First-principles data

Compound	Space group	System	Method	Remark	Result
Na3AlP2	C2/c, #15	Si_P, 1 in 8	r²SCAN+rVV10	-	computed widest gap near the Fermi level 1.004 eV; computed gap between filled and empty levels 0.324 eV
In3GaP4 (0 1 0)	Cm, #8	8.1 Å film	r²SCAN	-	surface energy 0.6 J/m²
RuOCl2	-	Fe_Ru in a sheet, under -1% of biaxial strain in its plane, 25% Fe	LDA+U	doubtful: the k-mesh, or the interpolation on it, may be too coarse	work function 6.4 eV
SiGe3O8	C2, #5	-	PBEsol	-	mean distance from Si to its 4 nearest neighbours 1.629 Å; mean distance from Ge to its 4 nearest neighbours 1.752 Å